DFT results

- BPSG (Si28B6P4O75 model, Si:B:P = 14:3:2), reaction P-O + NH3 → P-NH2 + H-O of one molecule with one P-O bond, at one 1.58 Å bond picked for a low transition state and for a low product, with the attacked P bonded to 4 O, and the leaving O to 1 P and 1 Si at an angle of 122° to the bond: r2SCAN+rVV10 (remark: this method missed its lab check on reaction energies; the glass is a bond-switching model; other bonds change too) reaction free energy ΔG (T = 25 °C, p = 1 bar for each gas) -0.14 eV, reaction free energy ΔG (T = 400 °C, p = 1 bar for each gas) 0.46 eV, reaction free energy ΔG (T = 900 °C, p = 1 bar for each gas) 1.21 eV
- initially bare InP(110), after adsorbing 10.9 H per nm², 1.47 nm² cell: HSE06//r2SCAN+rVV10 (remark: a rebuilt layer, which a real surface needn't reach; r2SCAN+rVV10 missed its lab check on level shifts) vacuum-referenced VBM of the slab's upper half -6.10 eV, vacuum-referenced CBM projected on the upper half of the slab -3.32 eV
- amorphous In-Ga-Zn oxide (In:Ga:Zn = 1:3:2), O atom (bonded to 1 Ga and 2 Zn; 3.24 Å from the defect) at an O vacancy (charge 0; the missing O was bonded to 1 In, 1 Ga and 1 Zn; nearest metals Zn at 1.5 Å, Ga at 1.6 Å, In at 2.5 Å, Ga at 3.1 Å and Ga at 3.1 Å): LAK on r2SCAN geometries (remark: such values missed their lab check; a learned potential made the glass; the sign means little, as η is near 1) ¹⁷O quadrupolar coupling constant C_Q -3.38 MHz
- gas-phase dissociative ionization e⁻ + dmamp → (CH3)2NCH2C(O)CH3 + CH3⁺ + 2 e⁻, parent molecule: 1-dimethylamino-2-methyl-2-propoxyl radical: CCSD(T)//ωB97X-D3(BJ) (remark: not checked against measurements) 0 K thermochemical threshold energy 9.91 eV
- diamond cubic Si, substitutional Nb (NbSi), in its lowest form at each charge: DD-r2SCAN lowest of the three principal elastic dipole components, charge +1, Fermi level pinned to the VBM (positive = lattice dilation) -10.5 eV, second-largest principal value of the elastic dipole tensor Pij at q = +1 with the Fermi level at the valence band edge (positive sign for expansion) 6.0 eV, most positive principal value of the elastic dipole tensor for charge state +1, Fermi level pinned at the VBM (positive for an expansive defect) 6.0 eV
- surface step CH2C(O)CC(CH)O* + O* → CH2C(O)CC(C)O* + OH* on the (110) face of molybdenum: harmonic transition-state theory on optB88-vdW//rev-vdW-DF2 (remark: the same calculation in rev-vdW-DF2 missed its lab check on barriers) log10 of the forward reaction rate per site in s⁻¹ at unit coverages and 200 °C -1.6, log10 of the forward reaction rate per site in s⁻¹ at unit coverages and 300 °C 0.9, log10 of the forward reaction rate per site in s⁻¹ at unit coverages and 400 °C 2.6, log10 of the site-normalized backward rate constant in s⁻¹ at unit coverages, 300 °C 7.7
- Mo_i in a-SiCN:H ([H] = 39 at.%), charge +3, Fermi level at mid-gap, mean over cells' lowest sites: HSE06 on r2SCAN geometries (remark: not checked against measurements; the glass is a bond-switching model; the glass settled further in some cells) solution energy referenced to the isolated Mo atom 1.81 eV
- amorphous oxide with a metal composition of In:Ga:Zn = 2:1:1, Ga atom (neighbours O at 1.81, 1.86 and 1.97 Å; H at 1.56 Å; nearest metal Zn at 2.87 Å; 1.56 Å from the defect) at an O vacancy holding two H (charge 0; as two H on metals; the missing O was bonded to 2 Ga and 1 Zn; nearest metals Ga at 1.9 Å, Zn at 1.9 Å, Ga at 2.2 Å, Ga at 2.8 Å and In at 3.6 Å): LAK ΔSCF on r2SCAN geometries (remark: not checked against measurements; a learned potential made the glass; includes a lasting rearrangement of the glass) Ga 2p chemical shift in binding energy, referenced to the average of all Ga sites in the defect-free film 0.29 eV
- decomposition of adsorbed SiH2N(C(CH3)(NCH3))(CH3) to adsorbed N,N'-dimethylacetamidinate and adsorbed SiH2 over the Ni/Si-terminated (111) surface of NiSi, Me-amd: N,N'-dimethylacetamidinate: harmonic transition-state theory on r2SCAN+rVV10//rev-vdW-DF2 (remark: the same calculation in rev-vdW-DF2 missed its lab check on barriers) log10 k_fwd (s⁻¹) at 200 °C 3.8, log10 k_fwd (s⁻¹) at 300 °C 5.6, log10 k_fwd (s⁻¹) at 400 °C 6.9, log10 of the site-normalized backward rate constant in s⁻¹ at unit coverages, 300 °C 3.3
- O vacancy in amorphous Ga–Zn–O with a cation ratio Ga:Zn of 1:5, 150-atom sample no. 6: HSE06 (remark: a learned potential made the glass; not checked against measurements; corrected for the glass's own relaxation) long-range migration barrier from the lowest-energy site, charge state +2 1.30 eV
- reaction SiI2CH2CHCH2(a) → SiICH2CHCH2(a) + I(a) on IrSi(011), Si termination, b < a < c axis convention: r2SCAN+rVV10//rev-vdW-DF2 (remark: the same calculation in rev-vdW-DF2 missed its lab check; the saddle has no imaginary mode on a rigid slab) ETS − EIS, with the adsorbed reactant as initial state 0.09 eV
- Cu2O(100) with 5.6 bridging OH per nm² (a model of copper's native oxide), inhibitor layer of acetic acid (bound by AcOH + OH* → C2H3O2* + H2O), 1.43 nm² cell, 0.7 molecules per nm²: r2SCAN+rVV10 highest occupied level of the slab relative to vacuum -4.24 eV, LUMO energy of the slab relative to the vacuum level -3.09 eV
- monoclinic HfO2 [P21/c], interstitial Cu, charge 0, spin 1/2, about C1 symmetry, nucleus: Cu with 4 O at 1.95 to 2.37 Å and 4 Hf at 2.57 to 2.74 Å, part of the defect and with the most spin: HSE06 (remark: transition-metal guests' couplings missed their lab check; this charge is never the stable one) copper-63 hyperfine interaction along the principal axis of weakest coupling 1928 MHz, middle-magnitude principal ⁶³Cu HFCC 1977 MHz, ⁶³Cu principal hyperfine coupling constant (largest in magnitude) 2078 MHz, core-polarization contribution to the isotropic hyperfine coupling constant of ⁶³Cu 7.37 MHz
- gaseous BCl2(OiPr)⁺, doublet, cation of: dichloro(isopropoxy)borane: ωB97X-D3(BJ) maximum Hirshfeld Nα − Nβ on one Cl atom 0.03, net spin on the OCH(CH₃)₂ ligand by Hirshfeld partitioning 0.95
- the gas-phase dissociation Nb(NtBu)(NEt2)2⁺ (rearranged) → Nb(NEt2)2⁺ (rearranged) + NtBu: ωB97M-V//ωB97X-D3(BJ) (remark: not checked against measurements) dissociation energy D_0 5.24 eV
- an O vacancy in amorphous Ga-Zn oxide (Ga:Zn = 2:1), mean over 9 sites with 3 Ga around the O site: HSE06 (remark: a learned potential made the glass; not checked against measurements; the RPA puts such levels lower in energy) transition level ε(0/2+) measured down from the CBM 0.58 eV, trap depth below EC of the (+2/0) level, after any downhill migration hop in each charge state 0.41 eV, EC − ε(+2/0), both charge states at one site 0.63 eV